First-principles data

According to r2SCAN+rVV10, a short-circuited capacitor of tetragonal P4mm PbTiO3 (001) between a SrO-terminated SrRuO3(001) bottom electrode and an Au(001) top electrode (TiO2-ended film 17 cation planes thick, cubic perovskite SrRuO3 and fcc Au in-plane matched to the film, abrupt single-domain, polarization pointing down) (remark: not checked against measurements; the top electrode is strained by up to 5.7%; carriers spilled into the film in r2SCAN+rVV10, so barriers and fields reflect a pinned band edge, not the interface) has a mid-film out-of-plane polarization as a fraction of the bulk value of 69 %.